PBE predicts that CsCaScTe3 (Cmcm) has a net moment of 0.00 μB/atom.